First-principles data

Q: What does DFT-r2SCAN give for a (010) film of Cs4PtO4 (about 13 Å thick (on the ordered crystal's own axes), with Se for the outermost O)?
A: The ionization energy is 3.9 eV.

Task: estimate the DFT-HSE06 result for the (110) facet of monoclinic Ba2Sr8Mg (C2/m, no. 12) (6.1 Å film).
Answer: computed band gap 0.0 eV

Task: estimate the r2SCAN+rVV10+SOC result for tetragonal Ga2AsBi (I-42d, no. 122) (remark: doubtful: so small a gap may close between the k-points).
Answer: computed band gap 0.0 eV

Task: estimate the DFT-r2SCAN result for a Ti_Cr center (site 2 of 2) in rhombohedral GeCr2VSe6 (R3, no. 146) (1 in 8).
Answer: density of states within about 0.4 eV of the Fermi level 0.350 states/eV per atom, spin polarisation near the Fermi level 44.87 %, net spin moment of the cell 27.97 μB and largest spin moment on one atom 3.061 μB

Task: estimate the r2SCAN+rVV10 result for the (100) surface of K2CuVS4 (Fddd) (6.7 Å film).
Answer: largest spin moment on one atom 1.951 μB

Q: What does DFT-HSE06 give for the (001) facet of triclinic Ca2MnN3 (P-1, no. 2) (11.5 Å film)?
A: The ionization energy is 4.0 eV.

Q: What does SCAN give for Sc substituting for Li (site 1 of 2) in hexagonal LiO (P63/mmc) (1 in 16)?
A: The computed gap between filled and empty levels is 1.000 eV.

Task: estimate the DFT-r2SCAN result for Fe substituting for Sn (site 1 of 2) in SnS2 (R-3m) (1 in 12).
Answer: net spin moment of the cell 2 μB and largest spin moment on one atom 2.284 μB